DFT results

Q: What does DFT (PBE) give for Tb2Cr15Ir2 (R-3m)?
A: The average volume per atom is 13.8 A^3/atom.